We ran transition-state theory on HSE06-D3(BJ)//r2SCAN+rVV10 on (1-ethyl-1,4-cyclohexadiene)(ethylbenzene)ruthenium adsorbed on a full inhibitor layer of acetic acid (bound by AcOH + OH* → C2H3O2* + H2O; 3.4 per nm²), less one molecule per cell, on amorphous SiO$_{2}$ with 4.1 OH/nm² (1.45 nm² cell) (remark: not checked against measurements; crowded by its periodic images; one patch of a glass that a learned potential made; the slab has a lower form; with estimated vibrations) and found that its Arrhenius E$_{a}$ for molecular desorption at 250 °C is 0.78 eV, its log10 of the molecular desorption rate constant in s⁻¹ at 150 °C is 9.7, its log10 of the molecular desorption rate constant in s⁻¹ at 250 °C is 11.5 and its log10 of the molecular desorption rate constant in s⁻¹ at 350 °C is 12.7.
When tricarbonyl(2,3-dimethylbutadiene)ruthenium adsorbed on a full inhibitor layer of butanal (bound by butanal → C4H8O*; 0.9 per nm²) on amorphous Si$_{3}$N$_{4}$ with 4.3×10¹⁴ cm⁻² NH$_{2}$ and 4.3×10¹⁴ cm⁻² NH (1.16 nm² cell) is calculated with transition-state theory on rev-vdW-DF2//r2SCAN+rVV10 (remark: not checked against measurements; one patch of a glass that a learned potential made; the slab has a lower form; with estimated vibrations), the Arrhenius E$_{a}$ for molecular desorption at 250 °C is 0.58 eV, the log10 of the molecular desorption rate constant in s⁻¹ at 150 °C is 11.5 and the log10 of the molecular desorption rate constant in s⁻¹ at 250 °C is 12.8.
We ran transition-state theory on r2SCAN+rVV10 on MoO2Cl2 adsorbed on a full inhibitor layer of ethanol (bound by EtOH → C2H5O* + ½ H2; 5.7 per nm²) on Ru(0001) (clean surface) (1.57 nm² cell) (remark: not checked against measurements; the adsorbed precursor is ionized, so this holds only at about one per cell; with estimated vibrations) and found that its Arrhenius E$_{a}$ for molecular desorption at 400 °C is 0.57 eV, its log₁₀ of the Arrhenius prefactor for desorption of the intact molecule, in s⁻¹, at 400 °C is 16.4, its log10 of the molecular desorption rate constant in s⁻¹ at 250 °C is 10.9, its log10 of the molecular desorption rate constant in s⁻¹ at 400 °C is 12.1 and its log10 of the molecular desorption rate constant in s⁻¹ at 550 °C is 12.9.
We ran transition-state theory on r2SCAN+rVV10 on bis(ethylbenzene)molybdenum adsorbed on a full inhibitor layer of ethanol (bound by EtOH + OH* → C2H5O* + H2O; 5.4 per nm²), less one molecule per cell, on amorphous Al$_{2}$O$_{3}$ with 7.2 OH/nm² (1.11 nm² cell) (remark: not checked against measurements; crowded by its periodic images; one patch of a glass that a learned potential made; the slab has a lower form; with estimated vibrations) and found that its Arrhenius E$_{a}$ for molecular desorption at 250 °C is 0.84 eV, its log₁₀ of the Arrhenius prefactor for desorption of the intact molecule, in s⁻¹, at 250 °C is 18.4, its log10 of the molecular desorption rate constant in s⁻¹ at 150 °C is 8.4, its log10 of the molecular desorption rate constant in s⁻¹ at 250 °C is 10.4 and its log10 of the molecular desorption rate constant in s⁻¹ at 350 °C is 11.6.
When imidazole adsorbed on W(110) (clean surface) (1.13 nm² cell) is calculated with transition-state theory on r2SCAN+rVV10, the Arrhenius E$_{a}$ for molecular desorption at 250 °C is 2.84 eV, the log₁₀ of the Arrhenius prefactor for desorption of the intact molecule, in s⁻¹, at 250 °C is 19.1, the log10 of the molecular desorption rate constant in s⁻¹ at 150 °C is -14.8, the log10 of the molecular desorption rate constant in s⁻¹ at 250 °C is -8.3, the log10 of the molecular desorption rate constant in s⁻¹ at 350 °C is -3.9 and the log10 of the molecular desorption rate constant in s⁻¹ at 450 °C is -0.8.
When tetrakis(dimethylamido)hafnium adsorbed on a full inhibitor layer of butylphosphonic acid (bound by BuPO3H2 + OH* → PC4H10O3* + H2O; 3.3 per nm²), less one molecule per cell, on amorphous HfO2 with 6.7 OH per nm² (1.19 nm² cell) is calculated with transition-state theory on ωB97M-V//r2SCAN+rVV10 (remark: not checked against measurements; one patch of a glass that a learned potential made; with estimated vibrations), the Arrhenius E$_{a}$ for molecular desorption at 250 °C is 1.07 eV, the log10 of the molecular desorption rate constant in s⁻¹ at 150 °C is 6.3, the log10 of the molecular desorption rate constant in s⁻¹ at 250 °C is 8.8 and the log10 of the molecular desorption rate constant in s⁻¹ at 350 °C is 10.4.
We ran transition-state theory on r2SCAN+rVV10 on tricarbonyl(1,3-cyclohexadiene)ruthenium adsorbed on TiN(111), with a full layer of O in the places of the next N, and H on one O in three (0.93 nm² cell) (remark: not checked against measurements) and found that its Arrhenius E$_{a}$ for molecular desorption at 250 °C is 0.78 eV, its log₁₀ of the Arrhenius prefactor for desorption of the intact molecule, in s⁻¹, at 250 °C is 18.1, its log10 of the molecular desorption rate constant in s⁻¹ at 150 °C is 8.8, its log10 of the molecular desorption rate constant in s⁻¹ at 250 °C is 10.6, its log10 of the molecular desorption rate constant in s⁻¹ at 350 °C is 11.8 and its log10 of the molecular desorption rate constant in s⁻¹ at 450 °C is 12.6.
We ran transition-state theory on HSE06-D3(BJ)//r2SCAN+rVV10 on tricarbonyl(trimethylenemethane)ruthenium adsorbed on a full inhibitor layer of acetic acid (bound by AcOH + OH* → C2H3O2* + H2O; 4.1 per nm²) on Mo native oxide, modeled as a-MoO$_{3}$ with 4.1 OH/nm² (1.46 nm² cell) (remark: not checked against measurements; a structure isn't fully relaxed; one patch of a glass that a learned potential made; the reference layer relaxed to a lower form; with estimated vibrations) and found that its Arrhenius E$_{a}$ for molecular desorption at 250 °C is 0.47 eV, its log10 of the molecular desorption rate constant in s⁻¹ at 150 °C is 11.9 and its log10 of the molecular desorption rate constant in s⁻¹ at 250 °C is 13.0.